orthorhombic Gd-Ni-Ga compound Gd2Ni2Ga in Immm was studied in r²SCAN, where its shear modulus G equals 34 GPa and its elastic modulus equals 90 GPa.

Within r2SCAN+U, FeAl3O6 in R3 is found to have a shear modulus G of 138.9 GPa and an elastic modulus of 350 GPa.

zircon-type LuVO4 in I41/amd was studied in r²SCAN, where its shear modulus G equals 58 GPa and its elastic modulus equals 154 GPa.

orthorhombic Tl2Cu2SnSe4 (thallium copper tin selenide) in Ccce (non-spin-polarized) was studied in r2SCAN+rVV10, where its shear modulus G equals 12 GPa and its elastic modulus equals 33 GPa.

Within r²SCAN, orthorhombic HfTa2Ru2B2 (hafnium tantalum ruthenium boride) in Cmmm is found to have a shear modulus G of 138 GPa and an elastic modulus of 353 GPa.

cubic PbTaO3 (lead tantalum oxide) in Fd-3m was studied in GGA-PBE, where its shear modulus G equals 70 GPa and its elastic modulus equals 180 GPa.

tetragonal Sr2ZnN2 (strontium zinc nitride) in I4/mmm was studied in r2SCAN+rVV10, where its shear modulus G equals 39 GPa and its elastic modulus equals 99 GPa.

cinnabar-type mercury monoxide was studied in r2SCAN+rVV10, where its shear modulus G equals 17 GPa and its elastic modulus equals 44 GPa.